Computed values

r²SCAN gives cubic Cu6MgO8 (Fm-3m) a formation energy of -1.00 eV/atom.
an optimally tuned hybrid with spin-orbit coupling gives rhombohedral Sc6WO12 (R-3) a computed band gap of 5.35 eV.